DFT results

Task: estimate the r2SCAN shifted to the HSE06 gap result for Ag2PbO2 (C2/c).
Answer: refractive index n for 589 nm light polarised nearly normal to the b–c plane 2.65, refractive index at 589 nm at 10° to the c axis 2.72 and b-axis refractive index at 589 nm 2.74

Q: What does r2SCAN+rVV10 give for CsCuZn2Cl6 (C2/c)?
A: The ΔEf is -1.43 eV atom⁻¹.

Q: What does r2SCAN+rVV10 give for Ac2 Na3 Nd1 Te6 (C2/m, no. 12)?
A: The electron density-of-states effective mass is 1.0 m_e, the 300 K effective density of conduction-band states NC is 2.7e+19 cm⁻³, the energy of the next conduction band above the lowest one is 0.33 eV, the mh* is 0.94 m_e, the DOS effective mass m*_DOS (holes) is 2.2 m_e and the VB effective density of states at 300 K is 8.4e+19 cm⁻³.

Q: What does r2SCAN give for Mn1 Ni14 V1 (P4/mmm, no. 123)?
A: The magnetic moment per atom is 0.68 μB per atom.